With r2SCAN + SOC, we obtain for Bi3O4F (space group C2/c) a valence-band spin-splitting energy of 0.00 meV, a spin-splitting parameter α of the valence band of 0.00 eV Å, a conduction-band spin splitting of 0.00 meV and a conduction band spin splitting parameter α_c of 0.00 eV Å.
With r2SCAN + SOC, we obtain for lanthanum zinc titanate (space group R3̄) a valence-band spin-splitting energy of 0.00 meV, a spin-splitting parameter α of the valence band of 0.00 eV Å, a conduction-band spin splitting of 0.00 meV and a conduction band spin splitting parameter α_c of 0.00 eV Å.
With r2SCAN + SOC, we obtain for wolframite-type zinc tungstate a valence-band spin-splitting energy of 0.00 meV, a spin-splitting parameter α of the valence band of 0.00 eV Å, a conduction-band spin splitting of 0.00 meV and a conduction band spin splitting parameter α_c of 0.00 eV Å.
Calculations on Cs2CaHg2Se4 (space group C2/m) with r2SCAN + SOC yield a valence-band spin-splitting energy of 0.00 meV, a spin-splitting parameter α of the valence band of 0.00 eV Å, a conduction-band spin splitting of 0.00 meV and a conduction band spin splitting parameter α_c of 0.00 eV Å.
Calculations on Hg₃KF₇ (space group C2/m) with r2SCAN + SOC yield a valence-band spin-splitting energy of 0.00 meV, a spin-splitting parameter α of the valence band of 0.00 eV Å, a conduction-band spin splitting of 0.00 meV and a conduction band spin splitting parameter α_c of 0.00 eV Å.
With r2SCAN + SOC, we obtain for InSrCsBr₆ (space group P312) a valence-band spin-splitting energy of 84 meV and a conduction-band spin splitting of 0.00 meV.
With r2SCAN + SOC, we obtain for Rb₂SeS (space group Cmcm) a valence-band spin-splitting energy of 0.00 meV, a spin-splitting parameter α of the valence band of 0.00 eV Å, a conduction-band spin splitting of 0.00 meV and a conduction band spin splitting parameter α_c of 0.00 eV Å.
With r2SCAN + SOC, we obtain for InBeKCl₄ (space group P2₁/m) a valence-band spin-splitting energy of 0.00 meV, a spin-splitting parameter α of the valence band of 0.00 eV Å, a conduction-band spin splitting of 0.00 meV and a conduction band spin splitting parameter α_c of 0.00 eV Å.
Calculations on GaRbFr₂F₆ (space group Fm3̄m) with r2SCAN + SOC yield a valence-band spin-splitting energy of 0.00 meV, a spin-splitting parameter α of the valence band of 0.00 eV Å, a conduction-band spin splitting of 0.00 meV and a conduction band spin splitting parameter α_c of 0.00 eV Å.
With r2SCAN + SOC, we obtain for BiRb₄F (space group Cmcm) a valence-band spin-splitting energy of 0.00 meV, a spin-splitting parameter α of the valence band of 0.00 eV Å, a conduction-band spin splitting of 0.00 meV and a conduction band spin splitting parameter α_c of 0.00 eV Å.
Calculations on K2ZrTe3 (space group P21/c) with r2SCAN + SOC yield a valence-band spin-splitting energy of 0.00 meV, a spin-splitting parameter α of the valence band of 0.00 eV Å, a conduction-band spin splitting of 0.00 meV and a conduction band spin splitting parameter α_c of 0.00 eV Å.
Calculations on Li₂GeBr₄ (space group Fdd2) with r2SCAN + SOC yield a valence-band spin-splitting energy of 11 meV and a conduction-band spin splitting of 78 meV.
Calculations on MgGeF6 (space group R-3) with r2SCAN + SOC yield a valence-band spin-splitting energy of 0.00 meV, a spin-splitting parameter α of the valence band of 0.00 eV Å, a conduction-band spin splitting of 0.00 meV and a conduction band spin splitting parameter α_c of 0.00 eV Å.
With r2SCAN + SOC, we obtain for SnSr₂BaO₅ (space group Immm) a valence-band spin-splitting energy of 0.00 meV, a spin-splitting parameter α of the valence band of 0.00 eV Å, a conduction-band spin splitting of 0.00 meV and a conduction band spin splitting parameter α_c of 0.00 eV Å.
With r2SCAN + SOC, we obtain for bismuth(III) selenide (space group P3̄m1) a valence-band spin-splitting energy of 0.00 meV, a spin-splitting parameter α of the valence band of 0.00 eV Å, a conduction-band spin splitting of 0.00 meV and a conduction band spin splitting parameter α_c of 0.00 eV Å.
Calculations on Ba₂B₄Se₁₃ (space group P2₁/c) with r2SCAN + SOC yield a valence-band spin-splitting energy of 0.00 meV, a spin-splitting parameter α of the valence band of 0.00 eV Å, a conduction-band spin splitting of 0.00 meV and a conduction band spin splitting parameter α_c of 0.00 eV Å.
With r2SCAN + SOC, we obtain for AgV3O8 (space group C2/m) a valence-band spin-splitting energy of 0.00 meV, a spin-splitting parameter α of the valence band of 0.00 eV Å, a conduction-band spin splitting of 0.00 meV and a conduction band spin splitting parameter α_c of 0.00 eV Å.
With r2SCAN + SOC, we obtain for AlRb₆As₃ (space group P2₁/m) a valence-band spin-splitting energy of 0.00 meV, a spin-splitting parameter α of the valence band of 0.00 eV Å, a conduction-band spin splitting of 0.00 meV and a conduction band spin splitting parameter α_c of 0.00 eV Å.
With r2SCAN + SOC, we obtain for NaCaB₅O₆(OH)₆·5H₂O (space group P1̄) a valence-band spin-splitting energy of 0.00 meV, a spin-splitting parameter α of the valence band of 0.00 eV Å, a conduction-band spin splitting of 0.00 meV and a conduction band spin splitting parameter α_c of 0.00 eV Å.
With r2SCAN + SOC, we obtain for sodium triniobate (space group Ibam) a valence-band spin-splitting energy of 0.00 meV, a spin-splitting parameter α of the valence band of 0.00 eV Å, a conduction-band spin splitting of 0.00 meV and a conduction band spin splitting parameter α_c of 0.00 eV Å.
Calculations on ZnCd₄F₁₀ (space group R3̄m) with r2SCAN + SOC yield a valence-band spin-splitting energy of 0.00 meV, a spin-splitting parameter α of the valence band of 0.00 eV Å, a conduction-band spin splitting of 0.00 meV and a conduction band spin splitting parameter α_c of 0.00 eV Å.
With r2SCAN + SOC, we obtain for IrLaF₆ (space group P3̄1c) a valence-band spin-splitting energy of 0.00 meV, a spin-splitting parameter α of the valence band of 0.00 eV Å, a conduction-band spin splitting of 0.00 meV and a conduction band spin splitting parameter α_c of 0.00 eV Å.
Calculations on AlLiFr₂As₂ (space group Ibam) with r2SCAN + SOC yield a valence-band spin-splitting energy of 0.00 meV, a spin-splitting parameter α of the valence band of 0.00 eV Å, a conduction-band spin splitting of 0.00 meV and a conduction band spin splitting parameter α_c of 0.00 eV Å.
Calculations on BiAg₂SbSe₄ (space group Imma) with r2SCAN + SOC yield a valence-band spin-splitting energy of 0.00 meV, a spin-splitting parameter α of the valence band of 0.00 eV Å, a conduction-band spin splitting of 0.00 meV and a conduction band spin splitting parameter α_c of 0.00 eV Å.